DFT results

[HSE06 on r2SCAN geometries] cubic indium(III) phosphide (InP) (space group F-43m), As_P substitutional defect at a 90° Shockley partial with In core, Burgers vector 1/6⟨112⟩, line along ⟨110⟩, glide plane (111), core structure: glide set, with the double-period reconstruction, one defect per 16.7 Å of line (remark: the same calculation in r2SCAN missed its lab check in Si): defect–dislocation interaction energy, attraction counted as positive, Fermi energy 0.82 eV above the valence band edge = 0.18 eV, defect–dislocation interaction energy, attraction counted as positive, Fermi energy 1.35 eV above the valence band edge = 0.18 eV
[scalar-relativistic CCSD(T)] Be + V system (two neutral atoms in free space), most stable electronic state found within the spin-unrestricted approach (remark: unlike r2SCAN's): net unpaired electron count at an internuclear distance of 0.2 Å = 3, net unpaired electron count at an internuclear distance of 1.3 Å = 1, net unpaired electron count at an internuclear distance of 1.5 Å = 3
[r²SCAN] orthorhombic titanium disilicide (TiSi2) (space group Fddd), lanthanum incorporated on the silicon sublattice, Δμi ≤ 0 and vacancy E_f ≥ 0 as the only bounds on the rich limits, no limits from other compounds (remark: not checked against measurements; may not be converged with the cell's size): La impurity formation energy in the Ti-rich limit, referenced to bulk La = 2.36 eV, La impurity formation energy in the Si-rich limit, referenced to bulk La = 3.15 eV
[transition-state theory on RPBE//r2SCAN+rVV10] otherwise clean Si(001)-2×1 with one Sn atom at the nearest like top-layer site not bonded to the site, reaction H* + H* → H2(g) (recombinative desorption) at the two atoms of one dimer (Si-H and Si-H), surface supercell of 2.36 nm² (remark: r2SCAN+rVV10 missed its lab check on barriers): log10[k(400 °C)/s⁻¹] = -3.3, log10[k(600 °C)/s⁻¹] = 0.5, log10[k(800 °C)/s⁻¹] = 3.0, log10[k(1000 °C)/s⁻¹] = 4.7
[r²SCAN] amorphous ternary oxide containing indium and gallium in a mole ratio of 3 to 1, 108 O atoms, melt-quench model no. 2, without defects (remark: not checked against measurements; a learned potential made the glass): standard deviation of per-atom O 1s binding-energy shifts in the initial-state approximation = 0.33 eV, lowest O 1s core-electron binding energy (CEBE) shift from the site average in the initial-state picture = -0.99 eV, max. initial-state O 1s BE shift (vs. the mean of these O atoms) = 0.83 eV
[r²SCAN] bcc Mo(110) / 4 atomic planes of bcc Ta(110) / bcc W(110) junction, bottom → top, ε_max = 2.7%, close-packed rows ∥ (remark: an idealized interface): out-of-plane separation Δz between adjacent Ta and upper W layers = 2.28 Å, shortest Ta–W bond length at the upper Ta/W interface = 2.79 Å
[r2SCAN+rVV10] bare Ru(0001) surface, reaction [CH3S]* + Ru(tmm)(CO)3 → [CH3S]Ru(tmm)(CO)2* + CO (Ru(tmm)(CO)3 = tricarbonyl(trimethylenemethane)ruthenium) at a full inhibitor layer of methanethiol (bound by MeSH → CH3S* + ½ H2; 6.3 per nm²), supercell area of 1.57 nm² (remark: not checked against measurements; an unconfirmed saddle): transition-state energy referenced to the reactants at infinite separation = 1.40 eV, energy barrier with respect to the adsorbed state = 1.96 eV
[GGA-PBEsol] Mo/TaN/Mo trilayer of bcc Mo(110) and Ta-terminated rock-salt TaN(111), 7 atomic planes thick, stack listed bottom to top, 6:5:6 surface unit cells, maximum strain 0.9%, twist between close-packed rows of successive crystals 19° then 19° (remark: the same calculation in r2SCAN missed its lab check; an idealized interface): Wad between the TaN and the upper Mo = 5.42 J m⁻²